We ran PBEsol+DMFT on Co (Fm-3m) and found that its largest lasting moment of a d shell in the paramagnet is 0.620 μB and its largest instantaneous moment of a d shell is 1.580 μB.
When Pt$_6$FeCr (P4/mmm) is calculated with PBEsol+DMFT, the largest lasting moment of a d shell in the paramagnet is 3.609 μB and the largest instantaneous moment of a d shell is 3.834 μB.
We ran PBEsol+DMFT on a substitutional As impurity at the P site in Fe$_2$LaPN (Cmcm) (on 1 of 6 sublattice sites) and found that its largest lasting moment of a d shell in the paramagnet is 0.661 μB and its largest instantaneous moment of a d shell is 1.938 μB.
We ran PBEsol+DMFT on a substitutional Si impurity at the Al site (site 2 of 2) in TiAl$_4$GeO$_{10}$ (Amm2) (25% Si doping) and found that its largest lasting moment of a d shell in the paramagnet is 0.925 μB and its largest instantaneous moment of a d shell is 1.400 μB.
We ran PBEsol+DMFT on MoV$_2$TiN$_4$ (P3m1) and found that its largest lasting moment of a d shell in the paramagnet is 0.279 μB and its largest instantaneous moment of a d shell is 1.784 μB.
When a neutral vacancy on the Pd sublattice (site 1 of 5) in GaPd$_{14}$V (P4/mmm) (32-atom simulation cell) is calculated with PBEsol+DMFT, the largest lasting moment of a d shell in the paramagnet is 0.851 μB and the largest instantaneous moment of a d shell is 2.084 μB.
We ran PBEsol+DMFT on VNiO$_4$ (C2/m) and found that its largest lasting moment of a d shell in the paramagnet is 0.868 μB, its largest instantaneous moment of a d shell is 1.450 μB and its mass enhancement of the quasiparticles is 2.943.
We ran PBEsol+DMFT on VNbI$_6$ (P-31m) and found that its largest lasting moment of a d shell in the paramagnet is 2.853 μB and its largest instantaneous moment of a d shell is 3.050 μB.